At the r²SCAN level, Y₂Pd₃AgSn₄ in P4̄m2, #115 shows an absorption cross section per particle volume (C_abs/V) for a small sphere immersed in water, 400 to 700 nm of 21 μm²/μm³ and an absorption cross section per particle volume (C_abs/V) for a small sphere immersed in water, 700 to 1350 nm of 6.7 μm²/μm³.